Calculated properties

Compound; Space group; System; Method; Remark; Result
PuOF; P4/nmm; chlorine replacing oxygen, 1 in 8; MS-B86bl; doubtful; "density of states N(E) averaged over approximately E_F ± 0.4 eV 1.422 states/eV per atom; spin polarization near the Fermi level 100 %"
La2MnPt4Si3; P-4m2; neutral lanthanum self-interstitial, 30-atom cell; r²SCAN; "not the ground state; doubtful: this method may have relaxed the cell to another structure than the given one"; "density of states N(E) averaged over approximately E_F ± 0.4 eV 0.432 states/eV per atom; spin polarization near the Fermi level -10.89 %; total spin moment m_s of the cell 12.62 μB; maximum local spin moment 3.983 μB"
Y5Si3; P63/mcm; Bi substituting for Si, 1 in 12; LDA; -; density of states N(E) averaged over approximately E_F ± 0.4 eV 0.693 states/eV per atom
SrCo2Al9; P6/mmm; zinc replacing cobalt, 1 in 4; AM05; -; density of states N(E) averaged over approximately E_F ± 0.4 eV 0.302 states/eV per atom
Ca3AlO; Pm-3m; -; r²SCAN; -; "density of states N(E) averaged over approximately E_F ± 0.4 eV 0.519 states/eV per atom; G_VRH 27.35 GPa; E_VRH 70.35 GPa; elastic constant C11 69.19 GPa; elastic constant C12 47.72 GPa; elastic constant C44 50.15 GPa"
Hf4Ti3C2N5; R3m; Bi substituting for Hf (site 2 of 4), 8.33% Bi; r²SCAN; -; density of states N(E) averaged over approximately E_F ± 0.4 eV 0.280 states/eV per atom
L12 CrPt3; Pm-3m; Al substituting for Pt, 1 in 24; PBEsol; -; "density of states N(E) averaged over approximately E_F ± 0.4 eV 0.945 states/eV per atom; spin polarization near the Fermi level 67.25 %; maximum local spin moment 2.845 μB"
NbMo5Pt2; P-4m2; palladium replacing platinum, 1 in 8; HSEsol; -; density of states N(E) averaged over approximately E_F ± 0.4 eV 0.721 states/eV per atom
NpAl3; Pm-3m; zirconium replacing neptunium, 1 in 8; HISS; not the ground state; "density of states N(E) averaged over approximately E_F ± 0.4 eV 0.393 states/eV per atom; spin polarization near the Fermi level 14.06 %; total spin moment m_s of the cell 23.95 μB; maximum local spin moment 3.603 μB"
V3Mo3Si2; R32; antimony replacing silicon, 1 in 8; LDA; -; density of states N(E) averaged over approximately E_F ± 0.4 eV 0.518 states/eV per atom
BaZnGe3; I4mm; aluminum replacing zinc, 1 in 5; r²SCAN; -; density of states N(E) averaged over approximately E_F ± 0.4 eV 0.293 states/eV per atom
L12 Ni3Sn; -; -; LDA; -; density of states N(E) averaged over approximately E_F ± 0.4 eV 0.859 states/eV per atom
Pt5InGe; P4/mmm; neutral platinum-site vacancy (12-fold site), 28-atom cell; WC; -; density of states N(E) averaged over approximately E_F ± 0.4 eV 0.428 states/eV per atom
TiNb3Ni4; I4mm; -; r²SCAN; -; "density of states N(E) averaged over approximately E_F ± 0.4 eV 0.607 states/eV per atom; enthalpy of mixing ΔH_mix from the P4/nmm end members TiNi and NbNi -32.27 meV per atom"
Co7Ni5; Pmm2; neutral cobalt-site vacancy (site 2 of 5), 36-atom cell; BEEF-vdW; -; "density of states N(E) averaged over approximately E_F ± 0.4 eV 1.179 states/eV per atom; spin polarization near the Fermi level -71.57 %; total spin moment m_s of the cell 43.06 μB; maximum local spin moment 1.738 μB"
Y3Cu2In3; P31m; neutral antisite indium on the copper sublattice, 24-atom cell; HSE06; -; density of states N(E) averaged over approximately E_F ± 0.4 eV 0.470 states/eV per atom